Calculated properties

Compound	Space group	System	Method	Remark	Result
CoGeMgRu	F-43m, cubic	neutral Ge-on-Ru antisite defect, 32-atom cell	r2SCAN	-	density of states within about 0.4 eV of the Fermi level 0.363 states/eV per atom
Cu<sub>3</sub>P<sub>8</sub>SiSn<sub>3</sub>Zn	C2, monoclinic	-	PET-MAD-S 1.6 (machine-learned potential)	-	transverse speed of sound in a polycrystal 2.473 km/s; elastic Debye temperature 301.7 K
Hf<sub>3</sub>Ni<sub>2</sub>Ta	Fmm2, orthorhombic	-	PBEsol	-	density of states within about 0.2 eV of the Fermi level 0.866 states/eV per atom; shear modulus (Hill average) 39.48 GPa; Young's modulus (Hill average) 109.6 GPa; Poisson's ratio (Hill average) 0.388; longitudinal speed of sound in a polycrystal 3.947 km/s; transverse speed of sound in a polycrystal 1.687 km/s
CuMo<sub>5</sub>Nb<sub>6</sub>(0 0 1)	Immm, orthorhombic	6.7 Å film	PBEsol	-	work function 4.93 eV
ordered HfTe<sub>1.25</sub>S<sub>0.75</sub>	Cm, monoclinic	-	PET-MAD-S 1.6 (machine-learned potential)	doubtful: it includes the strain energy of another functional's geometry	energy of formation -1.30 eV per atom
CoIrTi<sub>4</sub>(1 0 1)	P4/mmm, tetragonal	11.5 Å film	GAM	doubtful: it includes the strain energy of another functional's geometry	surface energy 2.85 J/m²
HfScZn<sub>2</sub>	P4/mmm, tetragonal	neutral Zn-on-Hf antisite defect, 32-atom cell	optPBE-vdW	-	density of states within about 0.4 eV of the Fermi level 0.763 states/eV per atom
RuCoGaGe	F-43m	Hg substituting for Ga, 1 in 8	r2SCAN	-	lattice constant a 5.913 Å; mean distance from the doped site to its 8 nearest neighbours 2.658 Å; change in volume per atom 1.565 %
BeCdO<sub>2</sub>	I-42d, tetragonal	-	HSE03	-	calculated smallest direct gap 2.800 eV
CoFeGaV	F-43m, cubic	Ge replacing Ga, 25% Ge	r2SCAN+rVV10	-	density of states within about 0.4 eV of the Fermi level 0.646 states/eV per atom; spin polarisation near the Fermi level 37.38 %; net spin moment of the cell 5.219 μB; largest spin moment on one atom 1.165 μB
Al<sub>2</sub>NiPd<sub>6</sub>(0 1 0)	Fmmm, orthorhombic	10.3 Å film	r2SCAN	-	work function 4.73 eV
monoclinic HCuTlSeO5	P21/m, no. 11	-	HSE06	not the ground state; doubtful	calculated widest gap near the Fermi level 3.622 eV